Calculated properties

- TiZnIn2 in #123: HSE12s bulk modulus 93 GPa
- V2Ti2O7 in #2: MACE-MPA-0 (machine-learned potential) bulk modulus 113 GPa
- Cs3Tl2GaO6 in C2/m: PBEsol bulk modulus 88 GPa
- Sr4PSbICl in P2/m: HSE06 bulk modulus 26 GPa
- Sc5Zn4Al in P4/mmm: PET-OMat-S (machine-learned potential) bulk modulus 74 GPa
- CaCo2SiGe in #107: HSE06 bulk modulus 112 GPa
- Pb2Bi2AsPO10 in P1: MACE-MPA-0 (machine-learned potential) bulk modulus 36 GPa
- Ca3InO in #194: PBEsol bulk modulus 43 GPa